Computed values

Li4Sc3Zr7Ir8Cu3Sn6Sb4 in Cm, (201) surface by r²SCAN (remark: may be polar) => surface energy 1.55 J/m²
Ca3Sn2O7 in Cmc21, (110) surface by r²SCAN => surface energy 1.27 J/m²
Sc2Hf5NbN8 in P4/mmm by r²SCAN => shear modulus 171 GPa, Young's modulus 423 GPa
orthorhombic WMoNi₂P₄ in Pmmn by r²SCAN => net moment 0.00 μB per atom
inverse spinel Mg₂TiO₄ in Imma by HSE06 => energy of formation -2.99 eV per atom [lab value: Mg2TiO4 (Fd-3m): formation enthalpy -2164 kJ/mol (298 K)]
orthorhombic ScMoB₄ in Pbam by r²SCAN => volume 9.9 Å³ per atom
theta-Ni2Si in P63/mmc, (11-20) surface, no spin by r²SCAN => surface energy 1.83 J/m²
tetragonal Ba₅Sc₂NbO₉Br₂ in P4mm by r²SCAN (remark: the magnetic order is undecided) => net moment 0.04 μB per atom
monoclinic NaSr₃AlAs₂Se₂ in P2/m, neutral point defect V(Se), Se-rich by r2SCAN+rVV10 => defect formation energy 5.18 eV
hexagonal La2O3 in P-3m1 by PBE0 => calculated band gap 6.03 eV [lab value: band gap 5.5 eV]
tetragonal YbNiRhAs₂ in P4/nmm by r²SCAN => density 9.76 g/cm³, energy above competing phases -13 meV/atom, cohesive energy 4.45 eV/atom, states at Fermi level 0.77 per eV per atom
D8m V₅Si₃(111) surface by r²SCAN => work function 4.40 eV
Ru8Zn2Si6H in Pm, no spin by r²SCAN => density 9.01 g/cm³, cohesive energy 5.36 eV/atom, states at Fermi level 0.228 per eV per atom
rhombohedral TaNb₂C₂ in R3̄m by r²SCAN => shear modulus 147 GPa, Young's modulus 373 GPa
tetragonal Pd₂Cu₉Au₂Zn₃Sb₂ in P4mm by r²SCAN => calculated band gap 0.00 eV
orthorhombic Li₂CdGeSe₄ in Pmn2₁ by the study of doping limits (r2SCAN+rVV10, against HSE06's band edges) => p-type doping limit above the valence-band top 0.69 eV, n-type doping limit below the conduction-band bottom 0.61 eV, lower doping limit 0.61 eV
orthorhombic ScInO₃ in Ibca, neutral point defect V(O), O-rich by r²SCAN => defect formation energy 4.83 eV
cubic TaAu₁₂(310) surface in Im3̄ by r²SCAN => work function 5.13 eV
alpha-NaFeO2-type SrHfN₂ by HSE06 => calculated band gap 1.19 eV
orthorhombic SmF₃ in Pnma by HSE06 (remark: 4f levels left out) => calculated least direct gap 10.17 eV
hexagonal V₂Mo₄N₇ in P6₃/mcm by r²SCAN => net moment 0.00 μB per atom
monoclinic SrB₅C₂N₂H₃ in Pc, point defect Be(B) by r2SCAN, against HSE06's band edges => defect's donor level, below the conduction-band bottom 1.97 eV, defect's deepest level, from the nearer band edge 1.11 eV, defect's acceptor level, above the valence-band top 1.11 eV
tetragonal CsY₂Ru₆Ge₄As₂ in I4/mmm by r²SCAN => net moment 0.00 μB per atom
LiNi5Zn2GeAs in R3m by r2SCAN+rVV10 => energy of formation -0.27 eV per atom
Ca2BiBr in I41/amd by r²SCAN => bulk modulus 27 GPa
RbAl7O2N6 in I-4m2 by r2SCAN+rVV10 => volume 11.2 Å³ per atom
ScZr3C3 in C2/m by r2SCAN+rVV10 => volume 14.9 Å³ per atom
hexagonal TiVMoN₃(112̄0) surface in P6̄ by r²SCAN => surface energy 2.94 J/m²
TlAgO2 in R-3m, elements: metals by r²SCAN => energy of the cheapest swap of two unlike atoms 1.56 eV
orthorhombic HfTi₂C in Cmmm by r²SCAN => calculated band gap 0.00 eV
tetragonal KInTe₂ in I4/mcm by r2SCAN+rVV10 => density 5.01 g/cm³, energy above competing phases -95 meV/atom, cohesive energy 3.03 eV/atom
cubic Li₂O in Fm3̄m, gap: HSE06, wavelength: 589, thickness: 500 by r2SCAN with independent particles and HSE06's gap, at 589 nm => refractive index at 589 nm, if that lies below the direct gap 1.63, birefringence at 589 nm, if that lies below the direct gap 0.000